Calculated properties

According to GGA-PBEsol, V2TiSb [Ama2, No. 40] (in the unit cell of TiNb2Sb) has an average DOS within approximately ±0.2 eV of the Fermi level of 1.543 states/eV per atom.
According to HSE, MgHf2Au3 [P4/mmm] (at 5 GPa) has an average DOS within approximately ±0.2 eV of the Fermi level of 0.592 states/eV per atom.
At the HSE level, InY5 [P4/mmm, No. 123] shows an average DOS within approximately ±0.2 eV of the Fermi level of 1.112 states/eV per atom, a Hill-averaged shear modulus G_H of 21.45 GPa, a VRH-averaged elastic modulus E of 55.22 GPa, an elastic modulus C11 of 73.73 GPa, an elastic modulus C12 of 17.43 GPa and an elastic modulus C13 of 38.26 GPa.
According to HSE, Pb4CGe3 [P-4m2] (+3% biaxial strain in the (001) plane) has an average DOS within approximately ±0.2 eV of the Fermi level of 0.240 states/eV per atom, a strain energy per atom of 11.16 meV atom⁻¹ and a mean in-plane stress σ_∥ (positive = tensile) of 1.931 GPa.
At the HSE03 level, AlCuMo2 [P4/mmm, No. 123] (in the unit cell of Ti2CuAl) shows an average DOS within approximately ±0.2 eV of the Fermi level of 0.427 states/eV per atom and a ⟨v_F⟩ of 5.720 10⁵ m/s.
At the r²SCAN level, HgMgS2 [I41/amd, No. 141] (in the unit cell of MgCdS2) shows an average DOS within approximately ±0.2 eV of the Fermi level of 0.131 states/eV per atom.
According to r²SCAN, GaAgHf4N2 [P-6m2, No. 187] has an average DOS within approximately ±0.2 eV of the Fermi level of 0.355 states/eV per atom.
At the GGA-PBEsol level, CuLaSb2 [P4/nmm, No. 129] (remark: doubtful) shows an average DOS within approximately ±0.2 eV of the Fermi level of 0.309 states/eV per atom.
According to WC, Cd2CaAs2 [I4/mmm, No. 139] (in the unit cell of CaAg2As2) has an average DOS within approximately ±0.2 eV of the Fermi level of 0.210 states/eV per atom.
At the SCAN level, WNbC2 [Amm2] (on the lattice of WMoC2) shows an average DOS within approximately ±0.2 eV of the Fermi level of 0.561 states/eV per atom.
At the rMS-RPBEl level, RuW3 [Pm-3n, No. 223] shows an average DOS within approximately ±0.2 eV of the Fermi level of 1.022 states/eV per atom.
At the HSE level, ZnAuPd [Cm, No. 8] shows an average DOS within approximately ±0.2 eV of the Fermi level of 0.187 states/eV per atom, a Hill-averaged shear modulus G_H of 45.26 GPa, a VRH-averaged elastic modulus E of 122.9 GPa, a Poisson's ratio (Voigt–Reuss–Hill average) of 0.357, a longitudinal wave velocity of the polycrystalline aggregate of 3.931 km s⁻¹ and a S-wave velocity of the polycrystalline material of 1.852 km s⁻¹.